According to r2SCAN+rVV10, a superlattice of alternating (111) layers of perovskite SrTiO$_3$ and SrSnO$_3$ (2 and 2 cation planes in turn, stress-free, space group Pc, pseudocubic axes a ≤ b ≤ c) (remark: this method missed its lab check; omits the quantum motion that keeps real SrTiO3 non-polar) has a frequency of the soft mode polarized along a of 112 1/cm, a soft TO mode frequency for E ∥ b of 92 1/cm, a frequency of the c-polarised soft phonon of 92 1/cm, a fractional soft-mode contribution to ε$_{ion}$ along a of 0.10, a Δε$_{soft}$/ε$_{ion}$ along b of 0.14 and a Δε$_{soft}$/ε$_{ion}$ along c of 0.14.
At the LDA level, rutile TiO2 with 1 Zr for Ti in 8 formula units ((110) film at -2% biaxial strain, space group Imm2, the ideal rutile cell's axes a ≤ b) (remark: the same calculation in r2SCAN+rVV10 missed its lab check; for one orientation of the dopants; the cell is polar, so this may be a frozen ferroelectric's response; r2SCAN+rVV10 missed a lab check of how strain shifts anatase's soft mode; undoped rutile TiO2 comes out much too soft) shows a frequency of the soft mode polarized along a of 152 1/cm, a soft TO mode frequency for E ∥ b of 152 1/cm, a frequency of the c-polarised soft phonon of 220 1/cm, a fractional soft-mode contribution to ε$_{ion}$ along a of 0.55, a Δε$_{soft}$/ε$_{ion}$ along b of 0.55 and a Δε$_{soft}$/ε$_{ion}$ along c of 0.75.
At the LDA level, anatase TiO2 with 2 Al for Ti and 1 O vacancy in 16 formula units (lowest arrangement found, stress-free, space group P2/m, the ideal anatase cell's axes a ≤ b) (remark: the same calculation in r2SCAN+rVV10 missed its lab check; its symmetry isn't settled) shows a frequency of the soft mode polarized along a of 210 1/cm, a soft TO mode frequency for E ∥ b of 246 1/cm, a frequency of the c-polarised soft phonon of 327 1/cm, a fractional soft-mode contribution to ε$_{ion}$ along a of 0.10, a Δε$_{soft}$/ε$_{ion}$ along b of 0.32 and a Δε$_{soft}$/ε$_{ion}$ along c of 0.13.
According to r2SCAN+rVV10, a perovskite SrTiO$_3$ supercell of 4 formula units with 2 Sr replaced by Y and another 1 Sr removed (min-energy config. found, stress = 0, SG Pm, axes a$_{pc}$ ≤ b$_{pc}$ ≤ c$_{pc}$) (remark: this method missed its lab check; the cell is polar, so this may be a frozen ferroelectric's response; omits the quantum motion that keeps real SrTiO3 non-polar) has a frequency of the soft mode polarized along a of 107 1/cm, a soft TO mode frequency for E ∥ b of 282 1/cm, a frequency of the c-polarised soft phonon of 133 1/cm, a fractional soft-mode contribution to ε$_{ion}$ along a of 0.14, a Δε$_{soft}$/ε$_{ion}$ along b of 0.28 and a Δε$_{soft}$/ε$_{ion}$ along c of 0.42.
According to r2SCAN+rVV10, anatase TiO$_2$ co-doped with 1 Ga and 1 P on Ti sites per 8 formula units (minimum-energy configuration among those examined, symmetry P1, at zero applied stress, ideal anatase axes ordered a ≤ b) (remark: this method missed its lab check) has a frequency of the soft mode polarized along a of 294 1/cm, a soft TO mode frequency for E ∥ b of 235 1/cm, a frequency of the c-polarised soft phonon of 299 1/cm, a fractional soft-mode contribution to ε$_{ion}$ along a of 0.18, a Δε$_{soft}$/ε$_{ion}$ along b of 0.18 and a Δε$_{soft}$/ε$_{ion}$ along c of 0.14.
At the LDA level, perovskite SrZrO3 with 4 Ba for Sr in 8 formula units (one quasi-random cell, stress-free, space group Pmm2, pseudocubic axes a ≤ b ≤ c) (remark: the same calculation in r2SCAN+rVV10 missed its lab check; its symmetry isn't settled) shows a frequency of the soft mode polarized along a of 22 1/cm, a soft TO mode frequency for E ∥ b of 69 1/cm, a frequency of the c-polarised soft phonon of 65 1/cm, a fractional soft-mode contribution to ε$_{ion}$ along a of 0.47, a Δε$_{soft}$/ε$_{ion}$ along b of 0.17 and a Δε$_{soft}$/ε$_{ion}$ along c of 0.22.
At the LDA level, Sr-site-substituted SrTiO$_3$ in the perovskite structure (1 Zn per 8 f.u.) (stress-free, space group Amm2, pseudocubic axes a ≤ b ≤ c) (remark: the same calculation in r2SCAN+rVV10 missed its lab check; the cell is polar, so this may be a frozen ferroelectric's response; omits the quantum motion that keeps real SrTiO3 non-polar) shows a frequency of the soft mode polarized along a of 87 1/cm, a soft TO mode frequency for E ∥ b of 157 1/cm, a frequency of the c-polarised soft phonon of 157 1/cm, a fractional soft-mode contribution to ε$_{ion}$ along a of 0.25, a Δε$_{soft}$/ε$_{ion}$ along b of 0.11 and a Δε$_{soft}$/ε$_{ion}$ along c of 0.11.
At the PBEsol level, Ti-site-substituted SrTiO$_3$ in the perovskite structure (3 Zr per 8 f.u.) (one special quasirandom structure, stress-free, space group P1, pseudo-cubic axes ordered a ≤ b ≤ c) (remark: the same calculation in r2SCAN+rVV10 missed its lab check; the cell is polar, so this may be a frozen ferroelectric's response; omits the quantum motion that keeps real SrTiO3 non-polar) shows a frequency of the soft mode polarized along a of 85 1/cm, a soft TO mode frequency for E ∥ b of 192 1/cm, a frequency of the c-polarised soft phonon of 69 1/cm, a fractional soft-mode contribution to ε$_{ion}$ along a of 0.12, a Δε$_{soft}$/ε$_{ion}$ along b of 0.14 and a Δε$_{soft}$/ε$_{ion}$ along c of 0.10.